Simulation summary

1. Ba2Ca [R-3m]: r2SCAN meta-GGA CIELAB lightness L* 80, CIELAB a* (+ red, − green) 3, b* -3, C* (CIELAB color) 4
2. La12SnGe5 [Immm]: r2SCAN meta-GGA D(E_F) with spin-orbit interaction 0.69 per eV per atom
3. Dy2Rh3Sn5 [Cmc21]: r2SCAN meta-GGA D(E_F) with spin-orbit interaction 0.40 per eV per atom
4. Al3O4F [Cc]: HSE06 hybrid DFT calculated direct band gap 7.40 eV, calculated band gap with SOC 7.40 eV
5. K3Ca2MoO6 [C2/m]: r²SCAN+U potassium 3p occupation number per atom 5.9, potassium 3p band centre (filled states only, valence band top at zero) -13.98 eV, molybdenum 4d occupation number per atom 3.5, molybdenum 4d band centre (filled states only, valence band top at zero) -4.52 eV, oxygen 2p occupation number per atom 5.2, oxygen 2p band centre (filled states only, valence band top at zero) -3.01 eV
6. K2Y2SnS6 [C2/m]: r²SCAN+rVV10 m_e* (DOS) 1.7 m0, effective density of states in the conduction band at 300 K 5.8e+19 per cm³, spacing of the two lowest CBs 1.64 eV, hole effective mass m_h* 1.3 m0, hole DOS effective mass 2.5 m0, N_v at 300 K 9.9e+19 per cm³
7. CaIrGa [Pnma]: r2SCAN meta-GGA density of states at the Fermi level 0.43 per eV per atom
8. Cs4U(SCN)8 [P4/n]: r²SCAN+rVV10 G 4.4 GPa, E 11.6 GPa, ν 0.31, mass density 2.68 g cm⁻³, bulk modulus 10.3 GPa, universal anisotropy 0.42
9. Sr3Ca2Au [Immm]: r2SCAN meta-GGA Fermi-level DOS projected onto Sr 4d orbitals (per eV per Sr atom) 0.67, Fermi-level DOS projected onto Ca 3d orbitals (per eV per Ca atom) 0.67, Fermi-level DOS projected onto Au 5d orbitals (per eV per Au atom) 0.022
10. HfTiPdAu [P4mm]: r2SCAN meta-GGA average volume per atom 17.5 Å^3/atom
11. Sr3Zn3In [Cmcm]: r2SCAN meta-GGA interband part of Im ε(ω) at a photon energy of 3 eV 6.5, interband part of Im ε(ω) at a photon energy of 5 eV 3.7
12. SrAlF6 [Fm-3m]: r2SCAN meta-GGA real part of the dielectric constant at a wavelength of 633 nm 1.3, dielectric loss factor ε″ at 633 nm wavelength 0.03
13. CaMgAgGa [F-43m]: r2SCAN meta-GGA silver 4d occupation number per atom 9.9, E_F-referenced center of mass of the occupied Ag 4d partial DOS -4.95 eV, gallium 4s occupation number per atom 1.6, E_F-referenced center of mass of the occupied Ga 4s partial DOS -5.89 eV, gallium 4p occupation number per atom 3.3, E_F-referenced center of mass of the occupied Ga 4p partial DOS -1.71 eV
14. SrRh2Zn3 [Cmcm]: r2SCAN meta-GGA R at λ = 450 nm 47 %, R at λ = 550 nm 55 %, R at λ = 633 nm 57 %, R at λ = 650 nm 57 %
15. Ca3AgAl3Sn2 [P-62m]: r2SCAN meta-GGA CIELAB lightness L* 81, CIELAB a* (+ red, − green) 2, b* 3, C* (CIELAB color) 3
16. BiPd2O4 [I41/a]: r2SCAN meta-GGA nearest-neighbour Pd–O distance 2.00 Å, nearest-neighbour Bi–O distance 2.39 Å